First-principles data

According to r2SCAN on HSE06 geometries, F on C's site next to vanadium (V, which isn't a vacancy) on Si's site in 4H-SiC (space group P63mc) (4H polytype, charge +1, spin 3/2, on the hexagonal site of C and the quasi-cubic site of Si, about C1 symmetry) (remark: this charge is never the stable one; a state with opposed spins is lower; the ground state is unsure) has a N↑ − N↓ summed over all C atoms of 0.20 electrons, a N↑ − N↓ summed over all F atoms of 0.15 electrons, a N↑ − N↓ summed over all Si atoms of 0.69 electrons and a N↑ − N↓ summed over all V atoms of 1.96 electrons.

According to LDA on r2SCAN+rVV10 geometries, a polar Pca2_1 Hf<sub>0.5</sub>Zr<sub>0.5</sub>O<sub>2</sub>(001) slab between the (110) faces of two molybdenum electrodes shorted together (8 cation planes thick, ordered alloy, bcc Mo strained to fit the film, abrupt single-domain model, polarization counted from cubic fluorite, with Ta in place of all the outermost cations and 1/2 O added for each outermost cation at its top interface, polarized toward the top interface) (remark: the same calculation in HSE06 missed its lab check) has an electron Schottky barrier height with polarization pointing toward the interface of 1.11 eV.

At the r2SCAN+rVV10//rev-vdW-DF2 level, the elementary reaction cyclo[C(CHCH<sub>2</sub>)CHCHCHCH]_ads → cyclo[C(CHCH)CHCHCHCH]_ads + H_ads over Ni/Si-terminated NiSi(010) (axis setting b < a < c) (remark: the same calculation in rev-vdW-DF2 missed its lab check) shows an activation barrier relative to the adsorbed reactant of 1.74 eV.

According to harmonic transition-state theory on rev-vdW-DF2, the reaction Ta(NH2)I3* → Ta(NH)I3* + H* on N-terminated ε-TaN(10-11) (remark: this method missed its lab check on barriers; a pose with a barely broken bond is lower; the barrier may be far too high, as the path may not begin at the reactant's lowest pose; no saddle was found on the path; further bonds break past the saddle) has a log10 of the reverse rate constant in s⁻¹ at 300 °C, per site at unit coverages of 6.4.

According to r2SCAN meta-GGA, Rh_Pt at the (111) CTB in platinum (space group Fm-3m) (remark: this method missed its lab check) has a Δγ per 1% of sites (dilute random solution estimate) of -0.8 mJ/m².

At the binary-encounter-Bethe (BEB) theory on G0W0 levels//ωB97X-D3(BJ) level, gaseous InCl(NH3) (name: amminechloroindium) (remark: not checked against measurements) shows an electron-impact TICS at 70 eV of 11.9 Å², an electron-impact TICS at 100 eV of 11.5 Å², an electron-impact TICS at 200 eV of 9.12 Å², an electron-impact TICS at 500 eV of 5.44 Å² and an electron-impact TICS at 1000 eV of 3.34 Å².

According to transition-state theory on rev-vdW-DF2//r2SCAN+rVV10, the ligand transfer F* + HBr → Br* + HF, which hands Br to a top Sn atom (originally bonded to 5 O and 1 F) on fluorinated rutile SnO<sub>2</sub>(110) (9.3 F/nm²) (1.29 nm² slab cell) (remark: r2SCAN+rVV10 missed its lab check on barriers; sensitive to the slab's thickness) has a log10 of the gas-surface reaction rate per open site in s⁻¹ at 1 Torr and 150 °C, gas phase as the initial state of -4.0, a log10 of the gas-surface reaction rate per open site in s⁻¹ at 1 Torr and 250 °C, gas phase as the initial state of -2.8, a log10 of the gas-surface reaction rate per open site in s⁻¹ at 1 Torr and 350 °C, gas phase as the initial state of -2.0, a base-10 logarithm of the forward rate constant in s⁻¹ at 150 °C, with the adsorbed state as the initial state of 2.0, a base-10 logarithm of the forward rate constant in s⁻¹ at 250 °C, with the adsorbed state as the initial state of 3.8 and a base-10 logarithm of the forward rate constant in s⁻¹ at 350 °C, with the adsorbed state as the initial state of 5.0.

According to DFT (PBEsol), tin interstitial migration in alpha-calcium fluoride (path: the lowest for long-range travel, charge +2) (remark: depends on the cell's size; a rival form or path lies close; not checked against measurements) has a pressure derivative of the migration barrier, dE_m/dP of 4.9 Å³, a strain derivative of the migration barrier for biaxial strain in the (001) plane (tensile positive) of -38 meV/%, a smallest signed change in migration barrier per unit tensile strain over all orientations, uniaxial stress along [110] of -49 meV/% and a maximum strain derivative of the migration barrier over orientations, uniaxial stress along [110] (tensile strain positive) of 30 meV/%.

At the r2SCAN+rVV10 level, perovskite-type CaTiO<sub>3</sub> in which barium replaces 1 of the calcium atoms and hafnium replaces 1 of the titanium atoms in 8 formula units (one SQS supercell relaxed to zero stress, P1 symmetry) (remark: not checked against measurements) shows an average distance from Hf to its bonded neighbors of 2.056 Å, a minimum Hf bond distance d<sub>min</sub> of 2.016 Å, a Hf-site ECoN of 5.9, a maximum displacement of hafnium atoms from their ideal sites of 0.10 Å and a maximum displacement of oxygen atoms from their ideal sites of 0.51 Å.

At the RPBE on rescaled rev-vdW-DF2 geometries level, Pd-substituted Cu(111) (one host atom replaced in the top layer) (remark: the same calculation in rev-vdW-DF2 missed its lab check on pure metals) shows a formation energy of substitutional Pd on the Cu site (referenced to the elemental solids) of -0.55 eV and a solute segregation energy (zero at the corresponding site 4.1 Å deep, negative where this site is more stable) of -0.10 eV.

At the ωB97M-V/SMD//B3LYP-D4 level, the aqueous cleavage of the Si-Si bond of SiH(SiH3)2-SiH3 (a cluster model of silicon) by HF (1 further explicit water, etchant at 1 mol/L, associative path) (remark: this method missed its lab check) shows a reactant complex (RC) electronic energy relative to infinitely separated reactants of -11.4 kJ/mol, an electronic energy ΔE of transition state 1 (hydrogen transfer and Si–F bond formation) referenced to the free reactants of 105.1 kJ/mol, an electronic energy of the intermediate adduct with respect to the isolated reactants of 94.2 kJ/mol, a ZPE-uncorrected electronic energy of TS2 relative to separated reactants, Si-Si breaking plus H transfer of 109.0 kJ/mol and an electronic energy change from the isolated reactants to the product complex of -82.4 kJ/mol.

At the r2SCAN+rVV10 level, AlN (wurtzite), Mg content 16.7% and Zr content 16.7% of cation sites ((0001) film, biaxial strain ε = +1%, one Al<sub>32</sub>Mg<sub>8</sub>Zr<sub>8</sub>N<sub>48</sub> quasirandom cell, lowest-lying unconstrained +P to −P path found, 48 f.u.) (remark: not checked against measurements) shows a switching barrier E<sub>b</sub> of 56.1 meV per formula unit.